formula  space group  system  method  remark  E_vac − E_F [eV]
Ta₂Mo₂CN(100) surface  I4̄m2, tetragonal  6.5 Å film  r2SCAN meta-GGA  -  4.10
MgAl₂  -  (0001)-oriented film, about 7 Å thick ({111} on the underlying cubic axes), with In for the outermost Al  DFT (PBEsol)  doubtful  3.77